AsNdRh2 (Cmcm) was studied in DFT (r2SCAN), where its density equals 9.33 g/cm³, its energy above competing phases equals -17 meV/atom and its states at Fermi level equals 0.47 per eV per atom.
Li at an interstitial site in AlAs4In3 (P-43m) was studied in the study of a defect (r2SCAN+rVV10, against HSE06's band edges), where its defect's formation energy in mid-gap, under the growth that favours it equals -0.06 eV and its interstitial's formation energy in mid-gap, from its element equals -0.98 eV.
Within DFT (r2SCAN), CaO12Ti4Y3 (Pm) is found to have a bulk modulus of 192 GPa.
Co7Ni2 (P-31m) was studied in DFT (r2SCAN), where its energy of formation equals 0.01 eV/atom.
Within DFT-PBEsol, C4RuSc3 (Immm) is found to have a net moment of 0.00 μB/atom.
Ag2BeSe4Si (I-4) was studied in DD-RSH-CAM with spin-orbit coupling, where its calculated excess of the least direct gap over the band gap by DD-RSH-CAM equals 0.01 eV.
Within DFT (r2SCAN), a (110)-oriented beta-GaLiO2 surface (remark: may be polar) is found to have a surface energy of 1.57 J/m2.
BeTe2Zn (Pna2_1) was studied in r2SCAN+rVV10, where its energy of formation equals -0.49 eV/atom.